Computed values

Formula & Case & Method & Wiberg bond index (WBI) for the Nb-O bond to the departing group & Charge of the central Nb in Knizia's intrinsic atomic orbital scheme [e] & IAO atomic charge on the departing O atom [e] \\
\hline
second transition state in the aqueous cleavage of the Nb-O bond of NbO(OH)2-ONbO(OH)2 (a cluster model of Nb2O5) by H2O2 (keeping its O-O bond) & 3 further explicit waters, etchant at 1 mol/L, a path on which the metal first binds the new group; at this point: H transfer & ωB97M-V/SMD//B3LYP-D4 & 0.43 & 1.84 & -0.83 \\
INT2 structure on the aqueous-phase pathway for Nb–O scission of NbO(OH)2-ONbO(OH)2 (a molecular model of Nb2O5) by the HF2⁻ anion & 3 further explicit waters, etchant at 1 mol/L, a path on which the metal first binds the new group; at this point: with the bond whole and a new group other than water on the metal & ωB97M-V/SMD//B3LYP-D4 & 0.79 & 1.88 & -0.80 \\